DFT results

alpha-Al2O3 (R-3c), Y on Al's site next to Y on Al's site, charge -1, spin 1/2, about C1 symmetry, nucleus: O with 3 Al at 1.79 to 1.97 Å and 1 Y at 2.11 Å, 3.25 Å from the atom with the most spin by HSE -> isotropic ¹⁷O hyperfine constant A_iso -66.4 MHz, anisotropic ¹⁷O hyperfine coupling constant b (A∥ = a + 2b) -7.85 MHz, net unpaired spin inside the atomic Voronoi polyhedron 0.108 electrons, atomic s spin population ρ_s (PAW sphere) 0.007 electrons, p-orbital spin population in the atom's PAW sphere 0.032 electrons
m-hafnium oxide, (O_{i}–Sn_{Hf}) defect complex, charge +1, spin 1/2, about C1 symmetry, nucleus: O with 1 O at 1.37 Å and 2 Hf at 2.16 to 2.55 Å, part of the defect and with the most spin by PBEsol on HSE06 geometries -> isotropic ¹⁷O hyperfine constant A_iso -23.1 MHz, anisotropic ¹⁷O hyperfine coupling constant b (A∥ = a + 2b) -82.5 MHz, net unpaired spin inside the atomic Voronoi polyhedron 0.453 electrons
HZO (#7), point defect Co_{Hf}, polar orthorhombic phase, Hf and Zr in alternate (001) planes, charge -3, spin 1, about C1 symmetry, nucleus: O with 2 Zr at 1.97 to 2.04 Å, 1 Co at 2.02 Å and 1 Hf at 2.88 Å, 2.02 Å from the atom with the most spin by PBEsol on HSE06 geometries -> isotropic ¹⁷O hyperfine constant A_iso -11.4 MHz, anisotropic ¹⁷O hyperfine coupling constant b (A∥ = a + 2b) -2.95 MHz, net unpaired spin inside the atomic Voronoi polyhedron 0.021 electrons
cubic yttrium oxide (#206), point defect Co_{Y}, charge +2, spin 3, on the Y site with 6 O at a mean 2.28 Å, about C1 symmetry, nucleus: O with 1 Co at 1.85 Å and 3 Y at 2.47 to 2.59 Å, 1.85 Å from the atom with the most spin by r2SCAN on HSE06 geometries (remark: a lower, rearranged state exists; in a test radical the isotropic part was over 25% off the all-electron value) -> isotropic ¹⁷O hyperfine constant A_iso -15.6 MHz, anisotropic ¹⁷O hyperfine coupling constant b (A∥ = a + 2b) -1.57 MHz
β-gallium oxide (#12), (H_{i}–Fe_{Ga}) defect complex, charge 0, spin 2, on the Ga site with 6 O at a mean 2.00 Å, about C1 symmetry, nucleus: O with 2 Ga at 1.80 to 1.89 Å and 1 Fe at 2.06 Å, 2.06 Å from the atom with the most spin by HSE -> isotropic ¹⁷O hyperfine constant A_iso -11.3 MHz, anisotropic ¹⁷O hyperfine coupling constant b (A∥ = a + 2b) -1.75 MHz, ¹⁷O quadrupole coupling constant -4.44 MHz, quadrupole asymmetry parameter 0.81, net unpaired spin inside the atomic Voronoi polyhedron 0.046 electrons, atomic s spin population ρ_s (PAW sphere) 0.005 electrons
zircon-type hafnium silicate, (Si_{Hf}–B_{Si}) defect complex, charge -2, spin 1/2, about Cs symmetry, nucleus: O with 1 B at 1.54 Å, 1 Si at 1.75 Å and 1 Hf at 2.20 Å, 1.75 Å from the atom with the most spin, mean of 2 alike by r2SCAN on HSE06 geometries (remark: in a test radical the isotropic part was over 25% off the all-electron value) -> isotropic ¹⁷O hyperfine constant A_iso -15.3 MHz, anisotropic ¹⁷O hyperfine coupling constant b (A∥ = a + 2b) -5.42 MHz
periclase (magnesium oxide), substitutional vanadium on the Mg site, charge +1, spin 1, about D4h symmetry, nucleus: O with 1 V at 2.02 Å and 5 Mg at 2.13 to 2.21 Å, 2.02 Å from the atom with the most spin, mean of 4 alike by HSE -> isotropic ¹⁷O hyperfine constant A_iso 1.45 MHz, anisotropic ¹⁷O hyperfine coupling constant b (A∥ = a + 2b) -2.33 MHz, net unpaired spin inside the atomic Voronoi polyhedron 0.015 electrons, p-orbital spin population in the atom's PAW sphere -0.001 electrons
monoclinic zirconia, point defect S_{O}, charge +1, spin 1/2, on the O site with 3 Zr at a mean 2.09 Å, about C1 symmetry, nucleus: O with 3 Zr at 2.07 to 2.17 Å, 3.03 Å from the atom with the most spin by DD-PBE0 on HSE06 geometries (remark: this charge is never the stable one) -> isotropic ¹⁷O hyperfine constant A_iso -5.85 MHz, anisotropic ¹⁷O hyperfine coupling constant b (A∥ = a + 2b) -3.96 MHz, ¹⁷O quadrupole coupling constant 1.61 MHz, net unpaired spin inside the atomic Voronoi polyhedron 0.027 electrons